formula & symmetry & system & expt. & functional & cell parameter a [Å] & mass density [g/cm³] & average nearest-neighbor distance ⟨d$_{NN}$⟩ [Å] & min. P–1NN distance [Å] & maximum first-shell P–neighbour separation r$_{max}$ [Å] & ⟨ε$_{⊥}$⟩ [%] \\
\hline
zinc-blende InP & F-43m & -2% uniaxial strain along [111] & unstrained InP (cubic, F-43m): a = 5.87 Å (single crystal); unstrained InP (zincblende, F-43m): density = 4810 kg/m³ (298 K) & GGA-PBEsol & 5.859 & 4.816 & 2.525 & 2.525 & 2.541 & 0.484 \\